Calculated properties

According to HSE06 hybrid DFT, Cr1 Ir2 Mn3 Ti6 (space group Amm2) has an atomic volume of 14 A^3/atom.